1. scheelite LuVO4, (101) facet, 9.0 Å thick film: PBEsol electron affinity 3.31 eV
2. SrPb2Te3 in P-3m1, (11-20) surface, 11.5 Å film: LDA electron affinity 3.84 eV
3. PBr5 in Pbcm, orthorhombic, (010) facet, 8.8 Å thick film: HISS+SOC electron affinity 3.91 eV
4. HgAs2 in P-3m1, (11-20) surface, 7.4 Å film: vdW-DF3-opt2 electron affinity 4.15 eV
5. Cd4HgS4Te in Cm, monoclinic, (010) facet, 6.3 Å thick film: HSE06 electron affinity 3.78 eV
6. PbSn4S5 in I4, tetragonal, (100) facet, 4.6 Å thick film: LDA electron affinity 4.31 eV
7. Ga3As2Sb in Cmc21, (110) surface, 8.1 Å film: r²SCAN electron affinity 3.73 eV
8. Tl2CdGeS4 in I-42m, tetragonal, (001) facet, 9.7 Å thick film: HSE06 electron affinity 5.55 eV
9. ScBi4SbTe9 in Cm, monoclinic, sheet, number of layers: 2: HSE06+D3(BJ) (remark: doubtful) electron affinity 4.58 eV
10. Pt4S3Se5 in Cm, monoclinic, sheet, number of layers: 2: HISS (remark: doubtful) electron affinity 4.03 eV
11. AgTlI2 in I4/mcm, tetragonal, (100) facet, 4.1 Å thick film: sX-LDA electron affinity 3.65 eV
12. HfPt2S3Se3, sheet: r²SCAN (remark: doubtful) electron affinity 4.93 eV
13. NaLiTa2S4 in P-3m1, trigonal, (11-20) facet, 8.3 Å thick film: HSE06 electron affinity 3.32 eV
14. Ge2Si10H3, sheet, F substituted for the outermost H atoms: PBEsol electron affinity 6.13 eV
15. CsCuSe in Cmcm, orthorhombic, (100) facet, 5.4 Å thick film: mBEEF electron affinity 0.79 eV
16. MgB2F8 in C2/m, monoclinic, sheet, 1-layer-thick film: PBEsol+D3(BJ) electron affinity 2.18 eV